{"formula": "clean (100)-oriented TiN surface", "case": "surface Ti atom (bonded to H and 5 N; 0.1 Å above the adsorbate-free surface's top heavy atom) beside reacted HI (split into I (on Ti) and H (on Ti)), surface coverage 0.86 nm⁻²", "xc": "r2SCAN+rVV10", "remark": "other products may be lower", "Ti-H bond distance [Å]": 1.75, "length of the shortest titanium–nitrogen bond [Å]": 2.12, "distance from Ti to its farthest bonded N neighbor [Å]": 2.23}
{"formula": "adsorbate-free Ti (0001) facet", "case": "surface Ti atom (bonded to H and 9 Ti, and to N, C and Si of the adsorbate; 0.3 Å above the adsorbate-free surface's top heavy atom) beside reacted SiMe2(NMe2)2 (split into C4H10NSi (on Ti), 2 × H (on Ti) and C2H6N (on Ti)), surface coverage 0.84 nm⁻²", "xc": "r2SCAN+rVV10", "remark": "other products may be lower", "Ti-H bond distance [Å]": 1.96, "d_min(Ti–Ti) [Å]": 2.75, "d_max(Ti–Ti) [Å]": 3.07, "bond length between surface Ti and adsorbate N [Å]": 2.21, "bond length between surface Ti and adsorbate C [Å]": 2.37, "bond length between surface Ti and adsorbate Si [Å]": 2.58}